the study of a defect (r²SCAN, against HSE06's band edges) run on Cu2 Hg1 S1 Se3 Sn1 (Cm), Li interstitial finished: defect formation energy E_f (E_F at midgap, most favorable chemical potentials) = 0.45 eV, formation energy of the interstitial with the Fermi level at midgap, referenced to the pure element = -1.52 eV
r²SCAN run on O19 Rb8 Ta6 (101) (I4/m) finished: surface energy = 0.3 J m-2
r²SCAN run on Mo2 O6 Sc1 (211) (P4₂/mnm) finished: surface energy = 1.1 J m-2
r²SCAN run on CdSiAsP (I212121) finished: hydrogenic donor binding energy = 26.5 meV, effective Bohr radius of a hydrogenic donor = 21.0 Å, static dielectric constant for point-charge screening = 12.9
r²SCAN run on monoclinic cobalt monogermanide, Ni interstitial (remark: with one Co atom pushed out of its site) finished: ΔV_rel(Ni_i) = 7.3 Å3
r²SCAN+rVV10 run on NbVP (Pnma) finished: bulk modulus B_0 = 231 GPa
r²SCAN+rVV10 run on oxalonitrile (Pbca) finished: density ρ = 1.35 g/cm^3, decomposition energy ΔE_d (compound minus competing phases) = 748 meV/atom, cohesive energy per atom = 5.52 eV atom⁻¹
r²SCAN run on Ba1 S4 Tm2 (Pnma) finished: density ρ = 5.74 g/cm^3, decomposition energy ΔE_d (compound minus competing phases) = -79 meV/atom; vs experiment: density 5.75 g/cm³ (CaFe2O4 type, X-ray density)
G0W0 with spin-orbit coupling run on Al2 P1 Sb1 (P4̄m2) finished: calculated electronic band gap = 1.4 eV
HSE06 run on Ge1 In2 Se1 (I4₁/amd) finished: calculated electronic band gap = 0.0 eV
r²SCAN run on Al3 Cu1 Er3 Ge2 (P6̄2m) finished: V/N = 19 Å³/atom
DD-r²SCANH with spin-orbit coupling run on G-lanthanum pyrosilicate (P2₁/c) finished: difference between the lowest direct and fundamental band gaps (E_dir − E_g) in DD-r2SCANH = 0.00 eV
r²SCAN+rVV10 run on Nb5 S2 (I4/mmm) finished: calculated electronic band gap = 0.0 eV
a fit to the RPA's screening (on r²SCAN's bands) run on red copper oxide (Pn3̄m) finished: inverse screening length = 1.34 Å⁻¹
r²SCAN+rVV10 run on MgBeSi2As4 (I-4) finished: Wulff shape elongation = 1.12, flatness of the minimum-surface-energy crystal shape = 1, average surface energy γ_avg of the Wulff particle = 0.94 J m-2, formation energy of a 5-nanometer particle = -0.148 eV atom⁻¹, sphericity of the equilibrium crystal shape = 0.93
r²SCAN run on Ca3In2Ge3 (Pnma), (201) surface finished: work function = 3.0 eV
r²SCAN run on Al4 F3 Ge2 H1 O9 (Pc) finished: calculated electronic band gap = 5.0 eV
B3LYP run on Al1 Ga24 In7 O48 (Cm) finished: formation energy from the elements = -1.9 eV atom⁻¹
r²SCAN run on Cr1 O32 Si7 Sr16 (101̄) (P1) finished: surface energy = 0.9 J m-2
r²SCAN run on Hf2Cu2Ga3 (I4/mmm) finished: magnetization M = 0.0 μB per atom
r²SCAN's bands with HSE06's correction to the gap (with spin-orbit coupling) run on Ag1 In1 Te4 Zn2 (I4̄), temperature: 300, carriers: electrons, doping: 19 finished: calculated SOC-corrected band gap = 1.06 eV
HSE06 run on Ca2 Cl3 F1 (C2/m) finished: calculated electronic band gap = 6.5 eV
HSE06 run on LaGeBO5 (P31) finished: formation energy from the elements = -2.7 eV atom⁻¹
the study of adsorption in HSE06 (starting from r²SCAN's structures) run on HfCuGeAs (P4/nmm), (112) surface finished: HSE06 ΔE_ads(H) = -0.69 eV